Compound & Symmetry & Case & Method & Remark & Result \\
\hline
orthorhombic PtPd₂Ni₃Si₃ & Amm2 & - & DFT-PBEsol & - & unit cell dimension a 3.482 Å; unit cell dimension b 10.49 Å; c lattice constant 6.092 Å; density ρ 9.978 g/cm³; nearest-neighbor distance averaged over all atoms 2.345 Å; smallest interatomic separation 2.297 Å \\
monoclinic CrMnO₄ & P2₁/m & N at the O position (N_O) (next to 2 Cr and 1 Mn), 6.25% N substitution & DFT-PBEsol & - & total magnetic moment per cell 19 μ_B; largest local magnetic moment (spin contribution) 2.762 μ_B \\
ScN & - & (001) thin film, approximately 11 Å thick & DFT-HSE06 & - & calculated band gap 1.02 eV \\
monoclinic GeSi₂N₄ & P2₁/m & Sb at the Ge position (Sb_Ge), 1 out of 4 & DFT (LDA) & doubtful: it includes the strain energy of another functional's geometry & substitutional energy 4.13 eV \\
SnBiSbSe4 & - & Ge substituting for Bi in a sheet, 1 in 4 & PBE+D3(BJ) & doubtful: it includes the strain energy of another functional's geometry & substitutional energy 0.70 eV \\
orthorhombic SiSn & Imm2 & neutral missing Sn atom (v_Sn) (site 3 of 3), 30-atom simulation cell, Si-rich chemical potentials & DFT-PBE & doubtful: it includes the strain energy of another functional's geometry & E_form 1.69 eV \\
Ba2CuHgS4 & P4/mmm & neutral Cu vacancy, 32-atom cell, from the pure elements & DFT-PBE & doubtful: it includes the strain energy of another functional's geometry & E_form 0.63 eV \\
Ga2PSb & R3m & (11-20) surface, 4.0 Å film & DFT (LDA) & - & electron affinity (EA) 3.95 eV \\
trigonal TaNbC₂ (10-10) & P-3m1 & 13.5 Å slab & DFT-PBE & doubtful: it includes the strain energy of another functional's geometry & surface energy 2.03 J m⁻² \\
rhombohedral Mg₂CdZnO₄ (11-20) & R-3m & 4.6 Å slab & DFT-PBEsol & - & nearest-neighbor distance averaged over all atoms 2.067 Å; film thickness measured between the outermost atomic centers 3.247 Å; smallest interatomic separation 2.001 Å \\
W₂Ni₃Si Laves phase & - & Nb at the W position (Nb_W), 25% Nb substitution & DFT-PBE & - & unit cell dimension a 4.775 Å; c lattice constant 7.594 Å; average of the 16 shortest interatomic distances from the doping site 2.813 Å; lattice volume change on a per-atom basis 1.671 % \\
trigonal ZrTi₂N₃ & P-3m1 & neutral missing Ti atom (v_Ti), 24-atom cell, chemical potentials of the pure elements & PET-OMat-S (machine-learned potential) & - & E_form 3.43 eV \\
trigonal SiGe₅C₆ & P31m & - & GFN1-xTB (tight binding) & - & m_h* (harmonic average over directions) 0.425 m_0; Hill shear modulus 99.29 GPa; polycrystalline Young's modulus (Hill) 246.1 GPa; maximum phonon frequency at Γ (simulation cell) 897.9 cm⁻¹; mixing energy relative to GeC and SiC in the P-6m2 structure -29.92 meV per atom; Poisson's ratio (Hill) 0.239 \\
monoclinic HgZn₃S₄ (010) & Cm & 9.6 Å slab & LAK & - & electron affinity (EA) 3.77 eV \\
PtPd5Si3 & Amm2 & neutral Si-on-Pd antisite (site 2 of 3), 36-atom cell, from the pure elements & MACE-MPA-0 (machine-learned potential) & - & E_form 2.26 eV \\
BiSbTe₃ & - & 2D form & HSE06@PBE & - & calculated maximum bandgap in the neighbourhood of the Fermi energy 1.165 eV; calculated energy of the lowest unoccupied state relative to the highest occupied state 1.165 eV \\